* bare TiN(100) slab, reaction Ru(EtCp)(NC4H4) → C11H12NRu* + H* (by C-H scission, with the H going to the surface's N; Ru(EtCp)(NC4H4) = (ethylcyclopentadienyl)(pyrrolyl)ruthenium), surface cell area 1.16 nm²: RPBE//r2SCAN+rVV10 (remark: not checked against measurements) reaction energy (from the separated reactants to the adsorbed products) 1.31 eV
* a-SiO2 with an OH site density of 4.1 sites/nm², bis(ethylcyclopentadienyl)ruthenium adsorbed on a full inhibitor layer of (dimethylamino)dimethyl(octyl)silane (bound by SiMe2(nOct)(NMe2) + H* → SiC10H23* + C2H7N; 2.8 per nm²), less one molecule per cell,, surface cell area 1.45 nm²: optB88-vdW//r2SCAN+rVV10 (remark: not checked against measurements; a better pose may have been missed; one patch of a glass that a learned potential made; the reference layer relaxed to a lower form; the slab has a lower form) molecular adsorption energy (negative if bound) -1.20 eV
* a-HfO2 with an OH site density of 6.7 sites/nm², reaction SiH3Cl → SiH3* + Cl*, cell footprint 1.19 nm², gas pressure set to 10 Pa: transition-state theory on ωB97M-V//r2SCAN+rVV10 (remark: r2SCAN+rVV10 missed its lab check on sticking probabilities; a lower path may exist; an adduct forms first, over the path's highest saddle; one patch of a glass that a learned potential made) Arrhenius activation energy of the reaction from the adsorbed state (250 °C) 0.05 eV, log10 of the rate constant of the reaction from the adsorbed state in s⁻¹ (250 °C) 12.0, log10 of the forward rate per site in s⁻¹, ignoring the reverse reaction (250 °C) 3.7
* bare (0001) face of ruthenium, reaction Hf(OiPr)4 → C12H27HfO4* + H* (by C-H scission; Hf(OiPr)4 = tetraisopropoxohafnium) at a full inhibitor layer of (dimethylamino)trimethylsilane (bound by SiMe3(NMe2) → SiC5H14N* + ½ H2; 1.9 per nm²), cell footprint 1.57 nm², gas pressure set to 10 Pa: transition-state theory on optB88-vdW//r2SCAN+rVV10 (remark: not checked against measurements; an unconfirmed saddle; the inhibitors move aside, over an unknown barrier; with estimated vibrations) Arrhenius activation energy of the reaction from the adsorbed state (250 °C) 0.68 eV, log10 of the rate constant of the reaction from the adsorbed state in s⁻¹ (250 °C) 4.8
* bare Cu(111), reaction Cu(dmap)2 → C10H23CuN2O2* + H* (by C-H scission; Cu(dmap)2 = bis(1-dimethylamino-2-propoxo)copper), 1.48 nm² cell, gas at 10 Pa: transition-state theory on r2SCAN+rVV10 (remark: this method missed its lab check on sticking probabilities; a lower, reacted state exists; with estimated vibrations) Arrhenius activation energy of the reaction from the adsorbed state (250 °C) 1.03 eV, log10 of the prefactor of the reaction from the adsorbed state in s⁻¹ (250 °C) 12.9, log10 of the rate constant of the reaction from the adsorbed state in s⁻¹ (250 °C) 2.9, log10 of the reverse rate constant in s⁻¹ (250 °C) 6.7, log10 of the reaction probability per collision (250 °C) 0.0
* wurtzite-structure (B4) CoO(0001) with 5.7 bridging OH per nm², standing in for the native oxide of cobalt, reaction Ru(PhEt)(Et-chd) → C16H21Ru* + H* (by C-H scission, and then H2O leaves to the gas, taking the surface's OH with it; Ru(PhEt)(Et-chd) = (1-ethyl-1,4-cyclohexadiene)(ethylbenzene)ruthenium), surface cell area 1.40 nm²: r2SCAN+rVV10 (remark: not checked against measurements) reaction energy (from the separated reactants to the adsorbed products) -0.38 eV, reaction energy (from the separated reactants to the separated products) 0.79 eV, desorption energy of the gaseous product 1.17 eV
* Mo(110)-(2×1)-O (0.5 ML, threefold hollow sites), reaction MoO2Cl2 → MoO2Cl* + Cl* at a full inhibitor layer of butanethiol (bound by BuSH → C4H9S* + ½ H2; 5.0 per nm²), less one molecule per cell,, cell footprint 1.82 nm², gas pressure set to 10 Pa: transition-state theory on rev-vdW-DF2//r2SCAN+rVV10 (remark: not checked against measurements; from a constrained structure, not a true saddle; the reference layer relaxed to a lower form; the top may be a constrained point on the way into the layer; with estimated vibrations) log10 of the rate constant of the reaction from the adsorbed state in s⁻¹ (400 °C) 7.7
* H-terminated Si(110) (one H per top-layer Si atom), reaction MoCl5 → MoCl5* (in which the surface's Si-Si bond parts), surface cell area 1.25 nm²: r2SCAN+rVV10 Cl-Si distance at the transition state (a bond that the reaction forms) 2.35 Å, Si-Si distance at the transition state (a bond that the reaction breaks) 2.76 Å, lower bound on the transition state's imaginary frequency 191 cm-1
* clean CoSi2(111) terminated by a Si-Co-Si trilayer, reaction RuO4 → RuO3* + O* (with further changes of bonds), surface cell area 1.10 nm²: optB88-vdW//r2SCAN+rVV10 (remark: r2SCAN+rVV10 missed its lab check on barriers; a higher saddle may lie on the way; a structure isn't fully relaxed; other bonds change too) transition-state energy (relative to the separated reactants) -5.92 eV, largest barrier from a minimum on the path itself 0.45 eV
* bare (110) face of tungsten, reaction MoF6 → MoF6* (between the inhibitors) at a full inhibitor layer of ethanol (bound by EtOH → C2H5O* + ½ H2; 6.7 per nm²), surface cell area 1.48 nm²: optB88-vdW//r2SCAN+rVV10 (remark: not checked against measurements; the adsorbed precursor is ionized, so this holds only at about one per cell; the top may be a constrained point on the way into the layer) activation barrier (from the adsorbed state) 0.83 eV
* hydroxylated hexagonal La2O3(0001), with 10.0 OH per nm², reaction O-H* + HfCl4 → O-HfCl3* + HCl, 1.20 nm² cell, gas at 10 Pa: transition-state theory on optB88-vdW//r2SCAN+rVV10 (remark: r2SCAN+rVV10 missed its lab check on sticking probabilities; a higher saddle may lie on the way; includes a rearrangement of the surface; other bonds change too; the saddle may be that of another motion; the slab has a lower form; the surface has many forms, and lower ones may exist) log10 of the net rate per site in s⁻¹, ignoring competing reactions (150 °C) -1.6, log10 of the net rate per site in s⁻¹, ignoring competing reactions (250 °C) 1.7, log10 of the net rate per site in s⁻¹, ignoring competing reactions (350 °C) 3.7
* β-Si3N4(0001) with 6.0 OH and 6.0 NH per nm², carrying the product of O-H* + Ru(PhEt)(Et-chd) → O-Ru(PhEt)(Et-chd·H)*, reaction Ru(PhEt)(Et-chd·H)* + H2 → RuH(PhEt)(Et-chd·H)* + H* (with that H on an atom that held the fragment), surface cell area 1.50 nm²: HSE06-D3(BJ)//r2SCAN+rVV10 (remark: not checked against measurements; a lower path may exist; the slab has a lower form) activation barrier (from the adsorbed state) 0.84 eV, transition-state energy (relative to the separated reactants) 0.73 eV
* bare (111) face of platinum, reaction [C4H7O]* + Hf(NMe2)4 → NMe2* + [C4H7O]Hf(NMe2)3* (Hf(NMe2)4 = tetrakis(dimethylamido)hafnium) at a full inhibitor layer of butanal (bound by butanal → C4H7O* + ½ H2; 5.4 per nm²), cell footprint 1.67 nm², gas pressure set to 10 Pa: transition-state theory on r2SCAN+rVV10 (remark: not checked against measurements; a structure isn't fully relaxed; from a constrained structure, not a true saddle; the final products' energy is unknown; the reference layer relaxed to a lower form; with estimated vibrations) log10 of the net rate per site in s⁻¹, ignoring competing reactions (150 °C) -33.9, log10 of the net rate per site in s⁻¹, ignoring competing reactions (250 °C) -28.6, log10 of the net rate per site in s⁻¹, ignoring competing reactions (350 °C) -24.9
* H-passivated Ge(100)-2×1 with each dimer atom bonded to one H, B2H6 adsorbed, surface cell area 1.28 nm²: r2SCAN+rVV10 change in the cell's dipole moment on adsorption (positive if its positive end points outward) -0.01 e Å, zero-point correction to the adsorption energy 0.02 eV, harmonic entropy of adsorption (250 °C, 1 bar) -114 J/(mol K)
* bare cubic TaN(100), distorted, reaction HfCl4 → HfCl3* + Cl* at a full inhibitor layer of bis(dimethylamino)dimethylsilane (bound by SiMe2(NMe2)2 → SiC4H12N* + C2H6N*; 1.3 per nm²), cell footprint 1.54 nm², gas pressure set to 10 Pa: transition-state theory on r2SCAN+rVV10 (remark: not checked against measurements; its electronic state is in doubt; the ideal slab's distortion is peculiar to this cell; with estimated vibrations) log10 of the prefactor of the reaction from the adsorbed state in s⁻¹ (250 °C) 13.1, log10 of the rate constant of the reaction from the adsorbed state in s⁻¹ (250 °C) 3.9
* disordered RuO2 layer on Ru(0001), with 3.8 OH per nm² (a model of ruthenium's native oxide), MoCl5 adsorbed on a full inhibitor layer of acetylacetone (enol) (bound by Hacac + OH* → C5H7O2* + H2O; 2.5 per nm²), less one molecule per cell,, 1.57 nm² cell: transition-state theory on optB88-vdW//r2SCAN+rVV10 (remark: not checked against measurements; its electronic state is in doubt; one patch of a glass that a learned potential made; with estimated vibrations) Arrhenius activation energy of molecular desorption (400 °C) 2.26 eV, log10 of the rate constant of molecular desorption in s⁻¹ (250 °C) -2.7, log10 of the rate constant of molecular desorption in s⁻¹ (400 °C) 2.1, log10 of the rate constant of molecular desorption in s⁻¹ (550 °C) 5.2